Simulation summary

## HfMoS4 (Pm)
DFT-LDA results
volume: 18 Å3/atom